formula  space group  method  result
InSnS2  No. 2  r²SCAN+rVV10  mean atoms-in-molecules (AIM) basin volume for In 21.2 Å3; mean atoms-in-molecules (AIM) basin volume for Sn 24.7 Å3; mean atoms-in-molecules (AIM) basin volume for S 27.8 Å3
ZnNiAs2O7  No. 14  r²SCAN+U  Zn 3d electron count per atom (filled states) 9.9; occupied Zn 3d band center relative to the valence band maximum -4.04 eV; Ni 3d electron count per atom (filled states) 8.2; occupied Ni 3d band center relative to the valence band maximum -2.39 eV; As 4s electron count per atom (filled states) 0.5; occupied As 4s band center relative to the valence band maximum -9.19 eV